Simulation summary

orthorhombic NiNb2Ba (space group Cmce); r2SCAN meta-GGA; V/N 29.0 Å3/atom
orthorhombic V2FeCu2KO9 (space group Cmcm); r2SCAN+U; shear modulus of elasticity 25 GPa; E 63 GPa
orthorhombic MoFeMn2O6 (space group Pna21); r2SCAN+U; V/N 11.7 Å3/atom
GaNbWS5 (space group Pm); r2SCAN+rVV10; E_f -0.97 eV atom⁻¹